PBE0-D3(BJ)/SMD//B3LYP-D4 gives the aqueous oxidation of the Si-H bond of SiH(SiH3)2-H (a cluster model of silicon) by H2O2 with F⁻ (1 mol dm⁻³ preassociated etchant, 3 further water molecules treated explicitly, oxidation in more than one elementary step) (remark: this method missed its lab check) a free energy of the pre-reaction complex with respect to the isolated reactants at 25 °C of 21.4 kJ mol⁻¹, a ΔG of TS1 for Si-F bond formation at 25 °C with respect to the separate reactants of 63.4 kJ mol⁻¹, a ΔG(separated reactants → intermediate adduct) at 25 °C of 54.8 kJ mol⁻¹, a relative Gibbs energy of TS2 at 25 °C (forming H-O, breaking Si-H and O-O, transferring H, separated reactants = 0) of 109.5 kJ mol⁻¹ and a ΔG_PC relative to isolated reactants (T = 25 °C) of -385.3 kJ mol⁻¹.
PBEsol on HSE06 geometries gives a regular Si-Si bond with added 2 H (charge 0; 1.3 Å into the Si from the interface; nearest its centre are Si at 1.2 Å, H at 1.3 Å and O at 2.0 Å) in a stack of nitrided SiO2 on Si(001) (remark: atoms' shifts narrowly missed their lab check; one small model of the interface) an initial-state Si 2p BE with the defect minus that without it, for one atom 4.8 Å from the defect center of -0.05 eV, an initial-state Si 2p BE with the defect minus that without it, for one atom 5.0 Å from the defect center of -0.01 eV, a change in Si 2p binding energy on introducing the defect (initial-state model, single atom, lower in value of 2 kinds of site 5.1 Å from the defect centre) of -0.11 eV, a defect-induced ΔE_B(Si 2p) (initial state, averaged over 2 atoms 5.1 Å from the defect center, higher of 2 distinct values there) of -0.04 eV and an initial-state O 1s BE with the defect minus that without it, for one atom 5.5 Å from the defect center of -0.01 eV.
r2SCAN+rVV10 predicts that a lone W adatom on the Si-alloyed Mo(110) surface, with Si in 25% of top-layer sites (remark: not checked against measurements; the added element's arrangement is assumed) has a lowest-barrier direction's hop activation energy of 1.103 eV and a barrier for replacement of a surface-layer atom by the adatom (exchange process) of 0.768 eV.
DFT (r2SCAN) gives a freestanding 0.58-nm-diameter nanowire oriented along the [2-1-10] direction of palladium silicide (space group #189) (Pd8Si4 per period, 12 atoms in total) (remark: this method missed its lab check on elements' work functions; partly reconstructed from the ideal cut; counted from a Fermi level inside its gap) a work function Φ of 4.45 eV.
ωB97M-V//r2SCAN+rVV10 predicts that adsorbed CO2 on Si(111):H with every surface Si site bearing one H (coverage 0.87 × 10¹⁴ cm⁻², molecular state) (remark: not checked against measurements) has an E_slab+ads − E_slab − E_ads,free of -0.15 eV.
DFT (r2SCAN) predicts that the Mn_i defect in cubic diamond (carbon) (at the energy minimum of the migration path) (remark: this method missed its lab check) has a lowest eigenvalue of the elastic dipole tensor in charge state +1, with the Fermi level at the VBM (positive for lattice expansion) of 28.2 eV, a P_2 (principal elastic dipole components ordered P_1 ≤ P_2 ≤ P_3, positive = expansive), q = +1, E_F = E_VBM of 51.9 eV and a highest principal component of the elastic dipole tensor, P_max (charge state +1, Fermi level at the valence band maximum, positive for expansion of the host) of 51.9 eV.
DFT (r2SCAN) gives interstitial H in a non-crystalline In-Ga-Zn mixed oxide (In:Ga:Zn = 3:1:2 by moles of metal) (Δμ = 0 relative to ½H2, E_F = CBM, sample 3 with 168 atoms) (remark: a learned potential made the glass; the activation energy is too high, to judge by measurements; corrected for the glass's own relaxation) a formation plus migration energy for long-range diffusion, from the lowest-energy site, charge state +1 of 0.00 eV.
r2SCAN on r2SCAN+rVV10 geometries predicts that the reaction Ge-O + H2O → Ge-OH + H-O of one molecule with one Ge-O bond in vitreous GeO2 (single reaction site picked for a low TS: breaking bond 1.75 Å, first shell of attacked Ge 4 O, first shell of leaving O 2 Ge, angle at leaving atom 126°) (remark: barely checked against measurements; a learned potential made the glass; probably about 0.2 eV too low, to judge by coupled cluster on molecules) has an E_TS (vs. free gas + empty glass) of 0.05 eV and an activation energy relative to the molecule's lowest-energy state next to the bond of 0.65 eV.
DFT-PBEsol gives P42/nmc HfO2 containing 6.25 cation% Gd, 6.25 cation% Sc and compensating vacancies on 3.12% of O sites (σ = 0, single SQS configuration, Hf28Gd2Sc2O62) (remark: not checked against measurements; the tetragonal cell is distorted, and is tetragonal only on average) a pseudocubic short-axis length of 5.092 angstrom, a median of the three pseudocubic lattice parameters of 5.095 angstrom and a longest pseudocubic lattice constant of 5.123 angstrom.
LAK on r2SCAN geometries gives an O atom (bonded to 2 In and 2 Zn; 3.63 Å from the defect) at interstitial H (charge +1; as a hydroxyl; nearest metals Ga at 2.4 Å, Zn at 2.6 Å, In at 2.6 Å, Ga at 2.7 Å and Zn at 2.9 Å) in amorphous InGaZnO_x (In/Ga/Zn molar ratio 1/3/2) (remark: such values missed their lab check; a learned potential made the glass) a ¹⁷O NMR quadrupolar coupling parameter C_Q of -2.25 MHz.
DFT-PBEsol predicts that the band of the bend of NH bonded to two Si (mixed with the wag of NH2 bonded to Si; the lower in wavenumber of 2 such; 9 modes per cell) on β-Si3N4(0001) with NH2 and NH coverages of 6.0 and 6.0 nm⁻² (supercell cross-section 1.5 nm²) (remark: such values missed their lab check in r2SCAN+rVV10) has a harmonic freq. (intensity-weighted avg.) of 828 cm⁻¹.
optB88-vdW//rev-vdW-DF2 predicts that the reaction Hf(N(CH3)2)(NH)* → Hf(N(CH3)2)* + NH* on Hf/N-terminated HfN(100) (remark: this method puts whole depositions too far uphill; the program warned about an electronic state) has a surface reaction energy ΔE, each adsorbate in its own cell of 2.23 eV.